According to revTPSS, a sheet of WMoS3Se (-2% uniaxial strain in its plane, at right angles to a shortest lattice vector) (remark: doubtful) has an electron affinity (EA) of 4.1 eV.

According to GGA-PBEsol, CrPtF6 in P-31c has a largest local spin magnetic moment μ_spin of 2.461 Bohr magnetons.

At the r²SCAN level, Ba2TlVO6 in R-3 (remark: doubtful) shows a volume of 14 Å3/atom.

According to PBEsol+DMFT, SrRuSe3 in Pnma has a computed E_gap of 0.0 eV.